Simulation summary

Calculations on interstitial Mo at the 90° Shockley partial in Si in Fd-3m (Burgers vector 1/6⟨112⟩, line along ⟨110⟩, glide plane (111), core structure: glide set, with the double-period reconstruction, one defect per 15.4 Å of line) with HSE06 on r2SCAN geometries (remark: the same calculation in r2SCAN missed its lab check) yield a binding energy to the dislocation (positive if they attract, Fermi level 0.09 eV above the valence band) of 0.37 eV and a binding energy to the dislocation (positive if they attract, Fermi level 0.97 eV above the valence band) of 0.37 eV.
Calculations on Si-site Ni impurity at the basal 90° Shockley partial dislocation with C core in SiC in #186 (4H polytype, Burgers vector 1/3⟨1-100⟩, line along ⟨11-20⟩, glide plane (0001), core structure: glide set, with the double-period reconstruction, one defect per 12.3 Å of line) with HSE06 on r2SCAN geometries (remark: the same calculation in r2SCAN missed its lab check in Si) yield a binding energy to the dislocation (positive if they attract, charge -1) of 1.16 eV, a binding energy to the dislocation (positive if they attract, charge 0) of 1.50 eV and a binding energy to the dislocation (positive if they attract, charge -2) of 0.74 eV.
With RPBE on PBEsol geometries, we obtain for Ge on W's site at the 1/2⟨111⟩ 71° mixed dislocation in W in Im-3m (Burgers vector 1/2⟨111⟩, line along ⟨111⟩, glide plane (110), one defect per 8.2 Å of line) (remark: the same calculation in r2SCAN missed its lab check) a binding energy to the dislocation (positive if they attract) of 1.14 eV.
With HSE06 on r2SCAN geometries, we obtain for Cr_Ga at the Ga core of the 90° Shockley partial dislocation in GaAs in #216 (Burgers vector 1/6⟨112⟩, line along ⟨110⟩, glide plane (111), core structure: glide set, with the double-period reconstruction, one defect per 16.0 Å of line) (remark: the same calculation in r2SCAN missed its lab check in Si; includes the potential of a charged line, which depends on the cell) a binding energy to the dislocation (positive if they attract, Fermi level at mid-gap, charge +1 at the core and -1 in the bulk) of 0.71 eV, a binding energy to the dislocation (positive if they attract, charge +1) of 1.36 eV and a binding energy to the dislocation (positive if they attract, charge -1) of 0.50 eV.
With DFT (r2SCAN), we obtain for H interstitial at an a-type TED in GaN in #186 (Burgers vector 1/3⟨11-20⟩, line along [0001], glide plane (1-100), core structure: 5/7 ring, one defect per 10.4 Å of line) (remark: this method missed its lab check in Si) a binding energy to the dislocation (positive if they attract, Fermi level 51% of the way up the gap, charge 0 at the core and +1 in the bulk) of 2.68 eV, a binding energy to the dislocation (positive if they attract, charge +1) of 2.45 eV and a binding energy to the dislocation (positive if they attract, charge -1) of 4.34 eV.